crystal  space group  case  theory  remark  result
Zr4Mo3Mn5  P-6m2  -  r2SCAN  -  compression modulus 115 GPa
PdScTe3  P3  no spin  r2SCAN+rVV10  -  formation energy -0.88 eV atom⁻¹
AuSbO2  P2_1/c  -  r2SCAN+rVV10  -  cell volume per atom 14.8 A^3/atom
CuMgAuO2  Amm2  -  r2SCAN  -  cell volume per atom 11.7 A^3/atom
YC  C2/m  -  r2SCAN+rVV10  the magnetic order is undecided  magnetization M 0.03 Bohr magnetons per atom
CaPbO3  R3c  -  r2SCAN  -  compression modulus 121 GPa
Cr2P  Pnma  -  r2SCAN  -  compression modulus 99 GPa
Ti4FeCo  F-43m  -  r2SCAN  -  cell volume per atom 14.9 A^3/atom